Calculated properties

Ag2GeS3 (Cc), +1% biaxial strain in the (010) plane, other dimensions held
functional: r²SCAN
lowest optical phonon frequency at Γ (imaginary shown as negative): 22.37 cm⁻¹

RbIn2 (Imma)
functional: r2SCAN+D3(BJ)-ATM
mean atomic volume: 33 Å^3/atom

Pd2Sn3 (P-3m1)
functional: HSE06
bulk modulus B_0: 89 GPa

SnSiS2Te2 (P21)
functional: r2SCAN+rVV10
enthalpy of mixing ΔH_mix from the P21/c end members SiSTe and SnSTe: 0.024 meV/atom

LaFe2C2 (I4/mmm)
functional: LDA
lowest optical phonon frequency at Γ (imaginary shown as negative): 108.2 cm⁻¹

NbPdSi (P-62m)
functional: HSE06
average DOS within approximately ±0.2 eV of the Fermi level: 0.649 states/eV per atom

rutile NbO2, on the lattice of MoO2
functional: PBEsol+DMFT
maximum long-time d-shell magnetic moment in the paramagnetic phase: 0.407 μB
maximum short-time (τ = 0) d-shell moment: 1.486 μB
quasiparticle mass enhancement: 1.517

YMoPb (P4/nmm)
functional: HSE06
mean atomic volume: 23 Å^3/atom